DFT results

## wurtzite GaN [P63mc], B on Ga's site next to Mn on Ga's site, charge +2, Cs symmetry, local vibrational mode: the 5th highest of 8 found about its light atoms, mostly of atoms other than the defect's B, in a phonon gap
r²SCAN results
fraction of the mode's kinetic energy on an N atom 1.53 Å from the defect's B (larger fraction of 2 such atoms): 0.45
KE(N)/KE(mode) for N at 1.53 Å from defect B (lower ratio of 2 such atoms): 0.22
mode KE fraction on one nearby N: 0.05

## A-type La2O3, Sr at the La position next to N at the O position (SrLa–NO), charge +3, at a 4-fold site of O, C1 but nearly Cs symmetry, local vibrational mode: the 3rd highest of 3, mostly of atoms other than the defect's N
r²SCAN results
fraction of the mode's kinetic energy on one O atom 1.36 Å from the defect N atom: 0.45
fraction of the mode's kinetic energy on one O atom 1.37 Å from the defect N atom: 0.45
proportion of the vibrational mode's kinetic energy localised on the nitrogen of the defect: 0.09

## 3C-SiC, C-on-Si antisite next to a C-on-Si antisite (CSi–CSi), 3C polytype, charge +2, Cs symmetry, local vibrational mode: the 3rd highest of 6
r²SCAN results
remark: the structure may be metastable in r2SCAN; may lie within the host's longitudinal optical band
squared mass-weighted eigenvector weight on the defect's C having the longer C-C nearest-neighbor distance: 0.53
highest proportion of the mode's vibrational kinetic energy localised on any one of the 3 C neighbours 1.53 Å from the C of the defect: 0.13
weight in the mode's kinetic energy distribution (KED) of a single C at 1.53 Å from the defect C, 2nd highest of 3 such atoms: 0.13
KE_atom/KE_mode for C at 1.53 Å from the defect C (rank 3 of 3 such atoms, largest share first): 0.07
deviation of the mode displacement from a ⟨110⟩ axis for the defect C farther from its nearest C: 0 degrees